Crystal & Space group & Functional & Remark & Density of states within about 0.2 eV of the Fermi level [states/eV per atom] \\
\hline
Mg3RhGa2 & Immm & HSEsol & doubtful: it relaxed to a cell whose proportions differ from the given one's by over 8% & 0.338 \\